Simulation summary

ZrCl₄ adsorbed on Ge(111)-(1×1)-Cl with monolayer Cl termination of the top Ge atoms, coverage 0.80 per nm², intact | r²SCAN+rVV10 | min. nonbonded d(Zr···Cl), Zr in adsorbate, Cl in surface 4.35 angstrom | largest Δd(Zr-Cl) on adsorption 0.002 angstrom